1. Sn [I41/amd], white-tin-type structure, in shear on (010) along [100], other stresses relaxed: DFT (r2SCAN) min. Sn-Sn distance at max. stress (neighbors defined at zero strain) 3.08 angstrom, length of the longest original Sn–Sn bond at the stress maximum 3.17 angstrom
2. amorphous In-Ga-Zn-O (In:Ga:Zn = 3:1:1), In atom (bonded to 6 O; 2.49 Å from the defect) at an O vacancy (charge +2; the missing O was bonded to 2 In and 1 Ga; nearest metals Ga at 1.8 Å, In at 2.0 Å, In at 2.5 Å, In at 3.4 Å and Zn at 3.5 Å): DFT (r2SCAN) (remark: not checked against measurements; a learned potential made the glass; includes a lasting rearrangement of the glass; without the cell's charged background, about 0.2 eV higher per unit of positive charge; with the core hole its sign may differ) initial-state In 1s binding energy relative to the average for indium in the defect-free film 0.35 eV, In 1s BE shift (initial state only, same atom, defective minus pristine) 0.04 eV